DFT results

## B substituting for Si at the (113) twin boundary in C54 TiSi2, one solute atom per 0.72 nm², with a the shortest axis and c the longest
RPBE results
remark: not checked against measurements; the solute relaxes over 1 Å off that site
segregation energy from a substitutional site in bulk TiSi2 (negative if bound) (most stable site): -1.58 eV